Calculated properties

According to DFT-HSE06, a Ga atom (bonded to 4 O at 1.81 to 1.87 Å; 3.4 Å from the defect's centre; 0.2 Å into the amorphous In3GaZn2O8 from the interface) at an O vacancy with added NH (charge +3; spin moment 1 μB; 1.0 Å into the amorphous In3GaZn2O8 from the interface) in a stack of amorphous In3GaZn2O8 capped with amorphous Al2O3 (remark: one small model of the interface; includes a wider rearrangement of the stack; atoms move off their sites) has a ground-state IAO charge of Ga of 1.13 e.
At the DFT-HSE06 level, a Ga atom (bonded to 4 N at 1.84 to 1.98 Å; 3.1 Å from the defect's centre; 4.2 Å into the GaN from the interface at the N face (000-1) of GaN) at a Ga vacancy (charge -3; 4.2 Å into the GaN from the interface at the N face (000-1) of GaN) in a stack of Al2O3 on (0001)-oriented GaN (remark: one small model of the interface; the glass has partly ordered) shows a ground-state IAO charge of Ga of 0.86 e.
At the DFT-HSE06 level, a Ga atom (bonded to 3 N at 1.85 to 1.88 Å; 2.4 Å from the defect's centre; 4.1 Å into the Al0.25Ga0.75N from the interface at the N face (000-1) of Al0.25Ga0.75N) at an N vacancy (charge +3; 3.3 Å into the Al0.25Ga0.75N from the interface at the N face (000-1) of Al0.25Ga0.75N) in a stack of Si3N4 on the polar faces of Al0.25Ga0.75N (remark: one small model of the interface) shows a ground-state IAO charge of Ga of 0.89 e.
At the DFT-HSE06 level, a Ga atom (bonded to 4 O at 1.85 to 1.97 Å; 3.0 Å from the defect's centre; 0.1 Å into the amorphous Al2O3 from the interface) at an O vacancy (charge +2; 1.9 Å into the amorphous Al2O3 from the interface) in a stack of amorphous InGa3Zn2O8 capped with amorphous Al2O3 (remark: one small model of the interface) shows a ground-state IAO charge of Ga of 1.17 e.
According to DFT-HSE06, a Ga atom (bonded to 3 N at 1.96 to 2.01 Å; 1.9 Å from the defect's centre; 1.6 Å into the Al0.25Ga0.75N from the interface at the Ga face (0001) of GaN) at an N vacancy (charge 0; spin moment 1 μB; 1.0 Å into the Al0.25Ga0.75N from the interface at the Ga face (0001) of GaN) in a stack of commensurately strained Al0.25Ga0.75N on (0001) GaN (remark: one small model of the interface; the alloy is an ordered stand-in) has a ground-state IAO charge of Ga of 0.62 e.
According to DFT-HSE06, a Ga atom (bonded to 3 N at 2.01 to 2.04 Å and 1 Si at 2.48 Å; 1.8 Å from the defect's centre; 0.5 Å into the GaN from the interface at the Ga face (0001) of GaN) at an O vacancy (charge 0; 0.7 Å into the amorphous SiO2 from the interface at the Ga face (0001) of GaN) in a stack of SiO2/GaN system (polar GaN orientations) (remark: one small model of the interface) has a ground-state IAO charge of Ga of 0.48 e.